Calculated properties

According to PBEsol, InGaSc₂O₆ (space group Cm, No. 8) has an average distance between Sc and its 4 nearest neighbours of 2.055 Å.
According to PBEsol, a neutral vacant Se site (next to 3 Bi and 3 Sb) in a sheet of BiSbSe₃ (35-atom cell) has a CBM depth below vacuum of 4.6 eV.
According to r²SCAN+D3(BJ), the (11-20) surface of GaAl3O6 (space group R-3) (9.8 Å film) has an ionization energy of 8.0 eV.
According to SevenNet-0 (machine-learned potential), a (0 1 0) slab of NaAgH₂F₄ (space group C2/m, No. 12) (7.0 Å film) has a surface energy of 0.2 J m-2.
At the revPBE+D3 level, Al₄AsPSb₂ (space group Cm, No. 8) shows a V/N of 25 Å³ per atom.
According to r2SCAN, Ir substituting for Ru (next to 8 Ru and 4 Ta) in TaNbRu6 (space group P4/mmm) (1 in 24) has a lattice parameter a of 3.876 Å, a lattice parameter c of 7.759 Å, an average distance from the dopant site to its 12 nearest neighbors of 2.747 Å and a relative change in volume per atom of 0.080 %.
According to PBEsol, Cd at the In position (4-fold site) in KAu₄In₆ (space group P6̄m2, No. 187) (16.7% Cd) has a density of states within about 0.4 eV of the Fermi energy of 0.326 states/eV per atom.
At the PBEsol level, a neutral vacant S site (next to 3 Mg and 1 Zn) in MgZn₃S₂Se₂ (space group P3m1, No. 156) (32-atom cell, from the pure elements) shows a formation energy E_f of 3.8 eV.
At the GW (G0W0 from PBE) level, SiSeS (space group I2₁2₁2₁, No. 24) shows a calculated energy band gap of 3.6 eV.
According to rev-vdW-DF2, the (010) surface of NbWGe2Si2 (space group Cm) (4.9 Å film) (remark: doubtful: it includes the strain energy of another functional's geometry) has a surface energy of 2.2 J m-2.
At the AM05 level, a (1 0 0) slab of CdHg₄Se₅ (space group I4̄m2, No. 119) (8.9 Å film) (remark: doubtful: it includes the strain energy of another functional's geometry) shows a surface energy of 0.2 J m-2.
According to r2SCAN, Zn at the Sc position in a sheet of BiScSTe₂ (25% Zn) (remark: doubtful) has a vacuum work function of 6.0 eV.
At the r2SCAN level, a (112̄0)-oriented slab of SrPbCl₄ (about 8 Å thick ({110} on the underlying cubic axes), with Ge for the outermost Pb) shows a CBM depth below vacuum of 3.1 eV.
According to r2SCAN, a neutral vacant N site (site 4 of 4) in Zn₂SnGeN₄ (space group Pc, No. 7) (32-atom cell) has a calculated largest gap near EF of 1.268 eV and a calculated energy gap between occupied and unoccupied states of 0.000 eV.
At the PBE0 level, Zn₂SiO₄ (space group Pbam, No. 55) shows a calculated energy band gap of 5.0 eV. Measurements on Zn2SiO4 (willemite, R-3) find a band gap of 5.4 eV.
At the LDA level, In at the Si position (10-fold site) in CoNiSi₄ (space group R3̄m, No. 166) (1 in 16) shows a lattice parameter a of 3.794 Å, a lattice parameter c of 18.58 Å, an average distance from the dopant site to its 10 nearest neighbors of 2.596 Å and a relative change in volume per atom of 3.305 %.
At the PBEsol level, Mn substituting for Si in Sn4SiGe3 (space group P3m1) (under +3% of biaxial strain in the (0001) plane (on the ordered crystal's own axes), 1 in 4) shows a lattice parameter a of 4.414 Å, a lattice parameter c of 13.73 Å, an average distance from the dopant site to its 4 nearest neighbors of 2.635 Å and a relative change in volume per atom of -1.591 %.
According to r²SCAN+rVV10, P substituting for Se in Pt2S2SeTe (space group P3m1) (1 in 4) has a density of states within about 0.4 eV of the Fermi energy of 0.200 states/eV per atom.
At the WC level, the (110) surface of VMn (space group Pm-3m) (8.1 Å film) (remark: doubtful) shows a density of states within about 0.2 eV of the Fermi energy of 1.117 states/eV per atom.
At the LDA level, a (1 0 0) slab of RuPd₂NiGe₂ (space group P4/nmm, No. 129) (3.6 Å film) shows a calculated energy band gap of 0.0 eV.
According to revPBE+D3(BJ), the (11-20) surface of In3Ga2AsSb4 (space group R3m) (6.8 Å film) has an ionization energy of 4.5 eV.
At the PBE0@PBE level, a (100)-oriented slab of Ga₄AlP₅ (about 9 Å thick ({310} on the underlying cubic axes)) shows an ionization energy of 5.4 eV.
At the WC level, a (1 0 0) slab of TiCrO₄ (space group Pmn2₁, No. 31) (7.3 Å film) shows an ionization energy of 5.3 eV.
At the PBE0@PBE level, a 2D sheet of monoclinic InSe (4 layers) shows an ionization energy of 6.1 eV.